DFT results

kesterite Cu2ZnGeS4 (I-4), (101) surface | DFT (r2SCAN) | surface formation energy 0.54 J/m^2
AlCuGeTe₄(101) (I4̄) | DFT (r2SCAN) (remark: may be polar) | surface formation energy 0.41 J/m^2
Al₃Ta₅B(0001) (P6₃/mcm) | DFT (r2SCAN) | surface formation energy 2.85 J/m^2
Ru2TcGa (Fm-3m), (111) surface | DFT (r2SCAN) | surface formation energy 2.53 J/m^2